First-principles data

[r2SCAN meta-GGA] Rb3Eu(BO3)2 (Pnnm): volume = 16 Å³/atom